DFT results

Q: What does DFT (PBEsol) give for Al2AgZn3 in Pm?
A: The mean density of states in a window of roughly ±0.4 eV centred on E_F is 0.298 states/eV per atom and the ω_max(Γ) of the simulation cell is 296.1 cm^-1.

Task: estimate the optPBE-vdW result for PbSnGe7Si in Cm.
Answer: mean density of states in a window of roughly ±0.4 eV centred on E_F 0.100 states/eV per atom

Task: estimate the DFT-LDA result for Ti2MgO4 in Cmcm.
Answer: mean density of states in a window of roughly ±0.4 eV centred on E_F 0.410 states/eV per atom

Task: estimate the N12 result for Ir2VTaO8 in Immm.
Answer: mean density of states in a window of roughly ±0.4 eV centred on E_F 0.492 states/eV per atom and maximum local spin moment 0.000 Bohr magnetons

Q: What does DFT (r2SCAN) give for Ta4Hf3NbC4 in P1?
A: The mean density of states in a window of roughly ±0.4 eV centred on E_F is 0.471 states/eV per atom, the arithmetic mean of the Voigt and Reuss shear moduli is 109.3 GPa, the Young's modulus (Voigt–Reuss–Hill average) is 280.0 GPa, the ω_max(Γ) of the simulation cell is 666.4 cm^-1, the mixing enthalpy with respect to C2/m TaNbC and C2/m TaHfC is 0.850 meV per atom and the Voigt-Reuss-Hill Poisson ratio ν_VRH is 0.281.

Q: What does hybrid DFT (HSE06) give for A15 AuNb3?
A: The mean density of states in a window of roughly ±0.4 eV centred on E_F is 1.043 states/eV per atom.

Q: What does DFT (r2SCAN) give for Sn7Pd5 in I4mm (ε_[100] = -3%, uniaxial)?
A: The mean density of states in a window of roughly ±0.4 eV centred on E_F is 0.347 states/eV per atom, the energy difference ΔE with respect to the unstrained lattice is 5.808 meV per atom and the uniaxial tensile stress (negative in compression) is -2.993 GPa.

Task: estimate the BEEF-vdW result for BaInAl3 in F222 (remark: doubtful).
Answer: mean density of states in a window of roughly ±0.4 eV centred on E_F 0.289 states/eV per atom

Q: What does HSE12s give for AuLiAg6Pt4 in I4/mmm (remark: doubtful)?
A: The mean density of states in a window of roughly ±0.4 eV centred on E_F is 0.271 states/eV per atom.

Task: estimate the AM05 result for CuInSiGeO6 in R3.
Answer: mean density of states in a window of roughly ±0.4 eV centred on E_F 0.622 states/eV per atom

Task: estimate the DFT (PBEsol) result for Al3MgBa in F222 (remark: doubtful: it relaxed to a cell whose proportions differ from the given one's by over 8%).
Answer: mean density of states in a window of roughly ±0.4 eV centred on E_F 0.381 states/eV per atom and ω_max(Γ) of the simulation cell 332.3 cm^-1

Task: estimate the hybrid DFT (HSE06) result for Zn2CuMgSe4 in I-42m.
Answer: mean density of states in a window of roughly ±0.4 eV centred on E_F 0.484 states/eV per atom

Q: What does DFT (r2SCAN) give for Ru3NbSi2 in P4/mmm?
A: The mean density of states in a window of roughly ±0.4 eV centred on E_F is 0.521 states/eV per atom and the ω_max(Γ) of the simulation cell is 421.4 cm^-1.

Q: What does DFT-LDA give for Ga3CuSc2 in Pmm2?
A: The mean density of states in a window of roughly ±0.4 eV centred on E_F is 0.545 states/eV per atom.

Task: estimate the hybrid DFT (HSE06) result for Ta6As5P in P-62m.
Answer: mean density of states in a window of roughly ±0.4 eV centred on E_F 0.121 states/eV per atom, arithmetic mean of the Voigt and Reuss shear moduli 123.1 GPa, Young's modulus (Voigt–Reuss–Hill average) 305.4 GPa, single-crystal elastic constant C11 279.6 GPa, single-crystal elastic constant C12 115.4 GPa and single-crystal elastic constant C13 152.6 GPa

Task: estimate the HSE12s result for HfInPd2 in Cmmm.
Answer: mean density of states in a window of roughly ±0.4 eV centred on E_F 0.365 states/eV per atom